Simulation summary

crystal, symmetry, system, method, remark, surface energy [J/m2], experimental value
NaH, Fm-3m, "(110) surface, 6.8 Å film", PET-MAD-S 1.6 (machine-learned potential), -, 0.56, -
ordered W0.6Mo0.4(010) surface, "Fmmm, #69", 4.4 Å slab, EAM (force field), -, 2.40, -
tetragonal γ-LiAlO2(001) surface, -, 6.3 Å slab, PET-MAD-S 1.6+D3(BJ) (machine-learned potential), -, 2.01, -
PdAu2(001) surface, "I4/mmm, #139", 18.1 Å slab, DFT (PBEsol), -, 1.31, -
ScHf4N5(001) surface, "I4/m, #87", 6.8 Å slab, MACE-MPA-0 (machine-learned potential), -, 1.47, -
K2NiF4-type Sr2CrO4(001) surface, -, 12.7 Å slab, DFT (PBEsol), doubtful: it includes the strain energy of another functional's geometry, 0.66, -
stishovite (SiO2), "P4_2/mnm, #136", "(100) facet, 4.2 Å slab", PBEsol+D3(BJ), doubtful: it includes the strain energy of another functional's geometry, 1.65, SiO2 (phase not stated): mean surface energy 0.287 J/m²
Hg4ZnSe5, R3m, "(11-20) surface, 8.5 Å film", PET-OMat-S (machine-learned potential), -, 0.11, -
Cs2HF(11-20) surface, "R-3m, #166", 4.4 Å slab, PET-MAD-S 1.6 (machine-learned potential), -, 0.21, -
TaNb2Al9, Immm, "(001) surface, 17.2 Å film", MACE-MPA-0 (machine-learned potential), -, 1.99, -
CuGaS2, Pmn21, "(100) surface, 3.8 Å film", PET-MAD-S 1.6 (machine-learned potential), -, 0.36, -
B27 TiSi(001) surface, -, 7.4 Å slab, DFT (PBE), doubtful: it includes the strain energy of another functional's geometry, 2.42, -
WC-type NbN(11-20) surface, "P-6m2, #187", 5.9 Å slab, PBE+SOC, doubtful: it includes the strain energy of another functional's geometry, 2.98, -
NiCu3(110) surface, "Pmmm, #47", 8.2 Å slab, DFT (PBE), doubtful: it includes the strain energy of another functional's geometry, 1.84, -
hexagonal close-packed Al(0001) surface, -, 4.7 Å slab, DFT (PBEsol), doubtful: it includes the strain energy of another functional's geometry, 0.90, Al (Fm-3m): mean surface energy 0.98 J/m² (solid-vapor surface)
rocksalt SnTe(001) surface, "Fm-3m, #225", 9.4 Å slab, DFT-LDA, doubtful: it includes the strain energy of another functional's geometry, 0.34, -
Ga3P2As(100) surface, "I-4m2, #119", 5.8 Å slab, PET-OMat-S (machine-learned potential), -, 0.70, -
EuCd2As2(0001) surface, "P-3m1, #164", 21.3 Å slab, DFT (PBEsol), -, 0.54, -
cotunnite-type CaH2(010) surface, -, 7.1 Å slab, DFT (r2SCAN), -, 0.71, -
zincblende GaN(110) surface, "F-43m, #216", 8.0 Å slab, Stillinger-Weber (force field), -, 2.42, -
InGaO3(11-20) surface, "R3c, #161", 10.5 Å slab, DFT (PBEsol), -, 1.28, -
ε-Cu3Sn(100) surface, "Pmmn, #59", 8.4 Å slab, PET-OMat-S (machine-learned potential), -, 0.96, -
zinc-blende InP, F-43m, "(110) surface, 12.5 Å film", DFT (PBEsol), -, 0.70, "surface energy 0.86 J/m² (single crystal, (110) face, indentation bend fracture)"
YAlSi(110) surface, "Cmcm, #63", 7.4 Å slab, DFT (PBEsol), -, 1.60, -
In3AsSb2(11-20) surface, "P3m1, #156", 6.8 Å slab, PET-MAD-S 1.6 (machine-learned potential), -, 0.51, -
Mo3TlTe3(10-10) surface, "P6_3/m, #176", 8.4 Å slab, SevenNet-l3i5 (machine-learned potential), -, 0.05, -
Cd3SeTe2(11-20) surface, "P3m1, #156", 8.9 Å slab, PW91, doubtful: it includes the strain energy of another functional's geometry, 0.17, -
TaRuN(100) surface, "P4/nmm, #129", 4.5 Å slab, PET-MAD-S 1.6 (machine-learned potential), -, 3.10, -
Cd2PI, P3m1, "(11-20) surface, 6.5 Å film", DFT (PBE), doubtful: it includes the strain energy of another functional's geometry, 0.28, -
Mg3ZnO4, R-3m, "(11-20) surface, 7.5 Å film", DFT-LDA, doubtful: it includes the strain energy of another functional's geometry, 2.37, -
Pb3S2Se(11-20) surface, "P-3m1, #164", 4.2 Å slab, DFT (PBEsol), -, 0.26, -
rocksalt MgO(001) surface, -, 8.5 Å slab, vdW-DF, -, 1.07, "surface energy 1.2 J/m² ((001) face, extrapolated to 0 K)"